Simulation summary

| Compound | Symmetry | Case | Method | Remark | Highest-frequency Γ mode without LO–TO splitting [1/cm] |
|---|---|---|---|---|---|
| TaNbGe (tantalum niobium germanide) | Fmmm | -2% [001] uniaxial strain | r²SCAN | without LO-TO splitting | 314 |